Crystal  Space group  Functional  Result
ordered Ge$_{0.5}$Si$_{0.5}$F$_{3}$  Fmmm  r2SCAN+rVV10  density of states effective mass of holes 14 m_e; effective valence band density of states (300 K) 1.3e+21 per cm³; energy separation between the two highest valence bands 1.68 eV
MgRhZn2  I4/mmm  r2SCAN  free-carrier plasma energy without interband screening 5.75 eV; lowest principal unscreened plasma frequency 5.54 eV; ħω of the lowest plasmon 14.84 eV; localized surface plasmon resonance quality factor −ε$_{1}$/ε$_{2}$ at 633 nm 0.39; solar absorptance of an opaque sample 43 %; visible light transmittance of a 10 nm film 37 %
C5 Cr1 Ti4  R$\bar{3}$m  r2SCAN  largest on-site spin moment (sphere-integrated) 1.75 μ_B
Fe3 Ir1 Ta2  P6$_{3}$/mmc  r2SCAN  colour parameter L* 82; a* -2; CIELAB b* (+ yellow, − blue) 6; chroma (C*$_{ab}$) 6
Fe1 Ge1 O1 S1  P2$_{1}$2$_{1}$2$_{1}$  r2SCAN  formation energy from the elements -0.8 eV atom⁻¹
Al1 Ca2 Ge2  C2/m  r2SCAN  Bader volume averaged over Ca sites 15.0 Å³; Bader volume averaged over Al sites 12.4 Å³; Bader volume averaged over Ge sites 36.4 Å³
F2 H6 N2 Pb1  C2/m  r2SCAN+rVV10  mean Bader effective charge Q$_{B}$ of Pb 1.50 e; mean Bader effective charge Q$_{B}$ of N -1.21 e; mean Bader effective charge Q$_{B}$ of H 0.42 e; mean Bader effective charge Q$_{B}$ of F -0.81 e
C4H3KO4  Pbcm  r2SCAN+rVV10  energy separation between the two highest valence bands 0.00 eV